We ran HSE06 hybrid DFT on Al-site Si in Al2CaTe4 (#66) (1 of 12 replaced) and found that its computed widest gap in the density of states around E_F is 1.544 eV and its computed energy gap between occupied and unoccupied states is 0.000 eV.